Formula  Symmetry  Method  Result
orthorhombic CrFe2CoP2  Pmc21  r2SCAN  closest Co–P contact distance 2.16 Å; closest Fe–P contact distance 2.21 Å; closest Cr–P contact distance 2.46 Å
rhombohedral NiSc2GeO6  R3  r2SCAN+U  closest Ge–O contact distance 1.87 Å; closest Ni–O contact distance 2.03 Å; closest Sc–O contact distance 2.04 Å
orthorhombic CaNiFeO(PO4)2  Pnma  r2SCAN+U  closest P–O contact distance 1.52 Å; closest Fe–O contact distance 1.75 Å; closest Ni–O contact distance 2.02 Å; closest Ca–O contact distance 2.29 Å
monoclinic Mg2Pd3O8  C2/m  r2SCAN  closest Pd–O contact distance 1.96 Å; closest Mg–O contact distance 1.97 Å